Calculated properties

compound & symmetry & theory & result \\
\hline
SrHg3Ti4O12 & R3 & r2SCANh & ε_s 126.9 \\
CuAuWTe4 & P-42c, no. 112 & DFT-r2SCAN & density 7.46 g/cm3; energy above the convex hull of competing phases 47 meV atom⁻¹; energy of cohesion 3.54 eV per atom \\
CuBe6 & R-3, no. 148 & DFT-r2SCAN & E_f 0.00 eV per atom \\
PdO2 & P-3m1, no. 164 & DFT-r2SCAN & clamped-ion permittivity ε_∞ computed with the r2SCAN functional 9.26 \\